{"compound": "Co32CuB31", "space_group": "Pm", "system": "no spin", "method": "r2SCAN", "calculated band gap Eg [eV]": 0.0}
{"compound": "LaZn₂PN₄", "space_group": "I-42m, #121", "method": "HSE06", "calculated minimum direct band gap [eV]": 3.77, "calculated SOC-corrected band gap [eV]": 3.22, "volumetric mass density [g cm⁻³]": 6.22, "decomposition energy (negative if stable) [meV atom⁻¹]": -63}